First-principles data

WC predicts that Ni5Pd in P4/mmm (ferromagnetically ordered) has a DOS near E_F (about ±0.2 eV) of 1.681 states/eV per atom, a spin polarisation in the vicinity of the Fermi level of -78.03 % and a largest local spin magnetic moment μ_spin of 0.697 Bohr magnetons. r2SCAN meta-GGA predicts that BaCaGeS4 in P21/m (uniaxial strain ε = -1% along [100]) has a volume per atom of 25.5 Å³/atom. PET-OMat-S (machine-learned potential) predicts that Ti2CoNiSi2 in R3m has a C44 of 23.85 GPa, an isotropic Poisson ratio (VRH) of 0.368, an aggregate compressional wave velocity V_P of 6.216 km s⁻¹, a polycrystalline transverse sound velocity of 2.839 km s⁻¹ and an elastic-constant Debye temperature T_D of 388.4 K. WC gives LaFe4Al8 in I4/mmm (at 5 GPa) a DOS near E_F (about ±0.4 eV) of 0.617 states/eV per atom, a spin polarisation in the vicinity of the Fermi level of -29.60 % and a largest local spin magnetic moment μ_spin of 1.450 Bohr magnetons. rev-vdW-DF2 gives Sn2GeS6 in R-3 (under 4 GPa) a volume per atom of 19.9 Å³/atom. PET-OMat-S (machine-learned potential) predicts that Mo4Al in I4/m has a softest optical mode frequency at q = 0 (negative if unstable) of 175.7 cm-1. DFT-LDA predicts that Bi2CN2O2 in P-3m1 has a ΔH_f of -0.68 eV per atom. MACE-MPA-0 (machine-learned potential) gives Hf4AlC3 in P63/mmc (under biaxial strain of +1% in the (11-20) plane, other dimensions fixed) an elastic strain energy of 4.352 meV per atom and a direction-averaged in-plane stress σ_ip (positive for tension) of 4.680 GPa. optB88-vdW predicts that Cs2CuSnTeSe3 in Cm has a DOS near E_F (about ±0.2 eV) of 0.841 states/eV per atom and a largest local spin magnetic moment μ_spin of 0.000 Bohr magnetons. r²SCAN+D4 gives C22H18B2 in P21/c (under 8 GPa) (remark: doubtful) a m_h* (harmonic average over directions) of 2.003 m_0. r2SCAN meta-GGA predicts that Sr2NiAu in P63/mmc has a volume per atom of 32.4 Å³/atom. DFT (PBEsol) predicts that UIr2Ge2 in I4/mmm (under biaxial strain of +1% in the (001) plane) (remark: not the ground state) has a strain component in the direction normal to (001) of -0.798 %. WC gives Sc2PdCu in P4/mmm a volume per atom of 17.1 Å³/atom. MS0 predicts that CsCl-type TiAu (under 7.5 GPa) (remark: doubtful) has a magnetic moment of 0.53 μB/atom. r2SCAN meta-GGA predicts that YBa2Ag3O6 in P4/mmm (under 12 GPa) has an a-axis length of 3.976 angstrom, a lattice parameter c of 11.64 angstrom, a density of 7.070 g/cm3, an avg. NN distance r_NN of 2.160 angstrom, a shortest bond length from Ag to its first coordination sphere of 1.962 angstrom and a longest Ag–neighbour distance in the first coordination sphere of 1.991 angstrom. SevenNet-0 (machine-learned potential) gives SrCd2As2 in P-3m1 (uniaxial strain ε = +0.8% along [0001]) a softest optical mode frequency at q = 0 (negative if unstable) of 51.48 cm-1.